First-principles data

When Cs2CaZn2S4 (C2/m) (+2% [010] uniaxial strain) is calculated with HSE, the mean atomic volume is 27.3 A^3/atom.
When CoCuO4 (I41md) (at 8 gigapascals) is calculated with HSE, the mean atomic volume is 8.6 A^3/atom.